B2GP-PLYP-D3(BJ)//ωB97X-D3(BJ) gives the gas-phase dissociative ionization e⁻ + Ir(hfac)(C2H4)2 → Ir(hfac)(C2H4) + C2H4⁺ + 2 e⁻ (hfac: hexafluoroacetylacetonato) (remark: not checked against measurements) a thermodynamic energy threshold E_thr at 0 K of 12.85 eV.
HSE06 on r2SCAN geometries predicts that an O atom (bonded to 1 In, 1 Ga and 2 Zn; 2.77 Å from the defect) at an O vacancy (charge +2; the missing O was bonded to 3 In and 1 Zn; nearest metals In at 2.2 Å, In at 2.3 Å, In at 2.6 Å, Zn at 2.7 Å and Ga at 3.1 Å) in InGaZnO4 (amorphous, quench rate = 3 K/ps) (remark: such values missed their lab check; a learned potential made the glass) has a ¹⁷O quadrupolar coupling constant C_Q of 2.42 MHz.
rev-vdW-DF2 gives Sb_6 cluster on α-cristobalite SiO2(101) with 4.9 single silanols per nm² (lowest-energy isomer identified, without surface reaction) (remark: the same calculation in r2SCAN+rVV10 missed its lab check) a −E_form per atom of the adsorbed cluster, relative to isolated adatoms (positive = stable) of 2.28 eV, a dissociation energy for loss of one atom as an isolated adatom of 2.72 eV, a cohesive energy per atom of the adsorbed cluster, including its bonding to the surface, vs. free atoms (positive = bound) of 2.47 eV, an energy required to break up into separate 4- and 2-atom clusters on the surface of 1.03 eV and an energy required to break up into separate 3- and 3-atom clusters on the surface of 2.57 eV.
transition-state theory on optB88-vdW//r2SCAN+rVV10 gives the reaction Ru(acac)2(CO)2 → Ru(acac)(CO)2* + acac* (Ru(acac)2(CO)2 = bis(acetylacetonato)dicarbonylruthenium) on bare W(110) (1.48 nm² cell, gas at 10 Pa) (remark: r2SCAN+rVV10 missed its lab check on sticking probabilities; crowded by its periodic images; the adsorbed molecule has a nearly broken bond; the product can fall back, so it assumes a further step that takes 1 s; the saddle covers only part of the step) a log10 of the net rate per site in s⁻¹ at 150 °C, for this reaction in the absence of competing ones of 0.6, a log10 of the net rate per site in s⁻¹ at 250 °C, for this reaction in the absence of competing ones of 0.3, a log10 of the net rate per site in s⁻¹ at 350 °C, for this reaction in the absence of competing ones of 0.1 and a log10 of the net rate per site in s⁻¹ at 450 °C, for this reaction in the absence of competing ones of 0.0.
PBEsol on r2SCAN geometries predicts that dissolved Li in Mo (space group Im-3m) (remark: the same calculation in r2SCAN missed its lab check on differences between solutes) has an equilibrium Ea for diffusion via vacancies, from the ground-state site of 4.25 eV.
DFT-r2SCAN gives a single interstitial Au atom in a-Ta4N5 (largest interstitial voids as initial sites, relaxed, arithmetic mean over sites) (remark: this method missed its lab check; a learned potential made the glass; the glass settled further at some sites; single hops understate the barrier to diffusion) a single-hop diffusion barrier, easiest hop of 2.38 eV and a solution energy at the transition state of the lowest-barrier hop (bulk Au reference) of 3.39 eV.
rev-vdW-DF2//r2SCAN+rVV10 gives bis(2,4-dimethylpentadienyl)ruthenium adsorbed on a full inhibitor layer of butanethiol (bound by BuSH → C4H9S* + ½ H2; 5.7 per nm²) on bare ruthenium(0001) (supercell area of 1.57 nm²) (remark: not checked against measurements) an energy change on adsorption of the intact molecule (negative if bound) of -0.48 eV.
RPBE//rev-vdW-DF2 gives SiH3N(CH3)2 adsorbed on Si-terminated CoSi2(111) precovered with 3.6 N(CH3)2 per nm² (1.12 nm² cell) (remark: the same calculation in rev-vdW-DF2 missed its lab check on clean surfaces) an Ead (negative = bound) of 0.38 eV.